surface step NH2* + O* → NH* + OH* on the (321) face of molybdenum / optB88-vdW//rev-vdW-DF2 (remark: the same calculation in rev-vdW-DF2 missed its lab check) / activation barrier from the separately adsorbed reactants: 1.10 eV
reaction Mo(N(CH3)2)3(NH)* + H* → Mo(N(CH3)2)2(NH)* + HN(CH3)2* on Mo/N-terminated β-Mo2N(001) / r2SCAN+rVV10//rev-vdW-DF2 (remark: the same calculation in rev-vdW-DF2 missed its lab check; the saddle is only one stage's, and another may be higher; DFT didn't follow the whole path) / activation barrier from the separately adsorbed reactants: 1.34 eV
the reaction Ti(C2H5)Br3* + H* → TiBr3* + C2H6* on Al-terminated Al3Ti(110) / r2SCAN+rVV10//rev-vdW-DF2 (remark: the same calculation in rev-vdW-DF2 missed its lab check) / activation barrier from the separately adsorbed reactants: 0.85 eV
surface step CHC* + O* → C2* + OH* on the (110) face of tungsten / RPBE//rev-vdW-DF2 / activation barrier from the separately adsorbed reactants: 1.91 eV
reaction RuCp2* + H* → Ru(Cp)* + CpH* on Ru/Si-terminated CsCl-type RuSi(110) / optB88-vdW//rev-vdW-DF2 (remark: the same calculation in rev-vdW-DF2 missed its lab check; the path may rise further; only an estimate, as no saddle converged) / activation barrier from the separately adsorbed reactants: 0.08 eV
reaction Rh(C2H4)2(acac)* + O* → Rh(CH3C(O)CHC(CH2)O)(C2H4)2* + OH* on Rh(111), acac: acetylacetonate / RPBE//rev-vdW-DF2 / activation barrier from the separately adsorbed reactants: 1.05 eV
reaction Ta((CH3)3CN)(N(CH3)2)3* + H* → Ta((CH3)3CN)(N(CH3)2)2* + HN(CH3)2* on Si-terminated TaSi2(10-12) / RPBE//rev-vdW-DF2 (remark: the saddle is only one stage's, and another may be higher; DFT didn't follow the whole path) / activation barrier from the separately adsorbed reactants: 1.16 eV
conversion of NH* + O* to OH* + N* over PtSi(011) with Si termination (b the shortest axis, c the longest) / RPBE//rev-vdW-DF2 (remark: the surface itself rearranges; the barrier may be too low, as DFT didn't follow the whole path) / activation barrier from the separately adsorbed reactants: 1.16 eV
surface step CH3CNC* + O* → CH2CNC* + OH* on the (0001) face of ruthenium / optB88-vdW//rev-vdW-DF2 (remark: the same calculation in rev-vdW-DF2 missed its lab check) / activation barrier from the separately adsorbed reactants: 1.46 eV
reaction of adsorbed CoH with adsorbed H to give adsorbed Co and adsorbed H2 on the Si-terminated (111) surface of CoSi2 / optB88-vdW//rev-vdW-DF2 (remark: the same calculation in rev-vdW-DF2 missed its lab check; probably too high; only an estimate, as no saddle converged) / activation barrier from the separately adsorbed reactants: 0.39 eV
the reaction Al(CH3CH(CH2)CH3)3Cl* + Rh(CO)2* → Al(CH3CH(CH2)CH3)2Cl* + Rh(CH3CH(CH2)CH3)(CO)2* on Al/Rh-terminated RhAl(110) / r2SCAN+rVV10//rev-vdW-DF2 (remark: the same calculation in rev-vdW-DF2 missed its lab check) / activation barrier from the separately adsorbed reactants: 0.66 eV
surface step C2H4* + O* → CH2CH* + OH* on the (211) face of iridium / r2SCAN+rVV10//rev-vdW-DF2 (remark: the same calculation in rev-vdW-DF2 missed its lab check) / activation barrier from the separately adsorbed reactants: 1.73 eV
*Al(CH3CH(CH2)CH3)3 + *CoCl2 → *Al(CH3CH(CH2)CH3)3Cl + *CoCl step over the Al–Co-terminated CoAl (110) facet / RPBE//rev-vdW-DF2 (remark: may include the slab's own magnetism; the program warned about an electronic state; only an estimate, as no saddle converged; the top lies below the separated reactants or products) / activation barrier from the separately adsorbed reactants: -0.01 eV
the reaction dmap* + NH3* → Hdmap* + NH2* on Ni(111), Hdmap: 1-dimethylamino-2-propanol, dmap: 1-dimethylamino-2-propoxide / RPBE//rev-vdW-DF2 / activation barrier from the separately adsorbed reactants: 1.18 eV
reaction TiCp2* + H* → Ti(Cp)* + CpH* on Si-terminated C54-TiSi2(111) / rev-vdW-DF2 (remark: this method missed its lab check; the saddle is only one stage's, and another may be higher; DFT didn't follow the whole path) / activation barrier from the separately adsorbed reactants: 1.44 eV
the reaction SiCl* + H* → HCl* + Si* on Si-terminated tetragonal MoSi2(112) precovered with 14.5 O per nm², 1.24 nm² cell / RPBE//rev-vdW-DF2 (remark: the surface itself rearranges; the layer rearranges into a higher form than its reference, and a lower one may exist; the layer has a lower arrangement that the search missed; the barrier may be too high, as the path starts above the reactants' lowest state; may include a further rebuilding of the surface) / activation barrier from the separately adsorbed reactants: 3.58 eV / reverse activation barrier from the separately adsorbed products: 1.23 eV